Simulation summary

Calculations on C2H6 adsorption on the bare alpha-quartz SiO2(0001) slab capped by siloxane bridges (associative (non-dissociative) adsorption at 0.70 nm⁻²) with r2SCAN+rVV10 yield a surface distortion energy of 0.00 eV, an adsorbate strain energy (distortion/interaction analysis) of 0.00 eV, an interaction energy of the deformed adsorbate and surface of -0.18 eV and a ΔE_c,nl on adsorption (nonlocal dispersion term) of -0.13 eV.